| crystal | system | method | remark | result |
|---|---|---|---|---|
| N-decorated O vacancy near the interface of Al2O3 with 4H-SiC(0001) | 0.8 Å deep in amorphous Al2O3 measured from interface 1, Al2O3 on the (0001) Si face of 4H-SiC | r2SCAN | one site in one model; includes a wider rearrangement of the stack; not checked against measurements | passivation reaction energy referenced to N2 molecules, with the Fermi level at midgap of 4H-SiC (negative = exothermic) -1.84 eV; ΔEr of passivation by NH3 releasing 3/2 H2 (ΔEr < 0 exothermic), EF = midgap of 4H-SiC -0.85 eV |
| O vacancy near the interface of SiO2 on polar Al0.25Ga0.75N surfaces | 2.6 Å into the amorphous SiO2 from interface 1, the metal face, (0001), of Al0.25Ga0.75N against SiO2, at a site bonded to 2 Si, Fermi level at the VBM of Al0.25Ga0.75N, against O2 molecules | HSE06 | one site in one model; not checked against measurements | formation energy of the +2 charge state 2.19 eV; formation energy of the +1 charge state 4.04 eV; formation energy of the 0 charge state 4.91 eV |